Calculated properties

formula & symmetry & method & result \\
\hline
orthorhombic Cr3MnB2 & Fdd2 & r2SCAN & mass per unit volume 6.90 g cm⁻³; energy above the convex hull of competing phases 64 meV atom⁻¹; cohesive energy 4.58 eV atom⁻¹; total DOS at the Fermi energy 0.64 per eV per atom \\
orthorhombic NaCdVO4 & Cmcm & r2SCAN & mass per unit volume 4.44 g cm⁻³; energy above the convex hull of competing phases -35 meV atom⁻¹; cohesive energy 4.80 eV atom⁻¹ \\
monoclinic NbTeBr2Cl & P2/c & r²SCAN+D4 & mass per unit volume 4.68 g cm⁻³; energy above the convex hull of competing phases 11 meV atom⁻¹ \\
Zr3Nb2GaAl3 & Cmcm & r2SCAN & mass per unit volume 6.12 g cm⁻³; energy above the convex hull of competing phases 56 meV atom⁻¹; cohesive energy 5.30 eV atom⁻¹; total DOS at the Fermi energy 0.70 per eV per atom \\
tetragonal BaZn2Bi2 & P4/nmm & r2SCAN & mass per unit volume 7.91 g cm⁻³; cohesive energy 2.33 eV atom⁻¹; total DOS at the Fermi energy 0.33 per eV per atom \\
orthorhombic BaZrTe3 & Pnma & r²SCAN+rVV10 & mass per unit volume 5.89 g cm⁻³; energy above the convex hull of competing phases 41 meV atom⁻¹; cohesive energy 4.58 eV atom⁻¹ \\
orthorhombic NpTeSe & Immm & r²SCAN+rVV10 & mass per unit volume 8.66 g cm⁻³; energy above the convex hull of competing phases -26 meV atom⁻¹; cohesive energy 4.86 eV atom⁻¹; total DOS at the Fermi energy 0.39 per eV per atom \\
tetragonal Mg3Pd4Pt2Cu3 & P-4m2 & r2SCAN & mass per unit volume 10.50 g cm⁻³; energy above the convex hull of competing phases 4 meV atom⁻¹; cohesive energy 4.22 eV atom⁻¹; total DOS at the Fermi energy 0.21 per eV per atom \\
triclinic Hg2FeWO6 & P1 & r²SCAN+U & mass per unit volume 8.05 g cm⁻³; energy above the convex hull of competing phases 74 meV atom⁻¹ \\
LiZnPS4 & I-4 & PBE & mass per unit volume 2.50 g cm⁻³; energy above the convex hull of competing phases -9 meV atom⁻¹; cohesive energy 3.31 eV atom⁻¹ \\
tetragonal NaVAs & P4/nmm & r2SCAN & mass per unit volume 4.27 g cm⁻³; energy above the convex hull of competing phases 7 meV atom⁻¹; cohesive energy 3.45 eV atom⁻¹; total DOS at the Fermi energy 0.02 per eV per atom \\
tetragonal TmOBr & P4/nmm & PBE & mass per unit volume 6.45 g cm⁻³; energy above the convex hull of competing phases 8 meV atom⁻¹ \\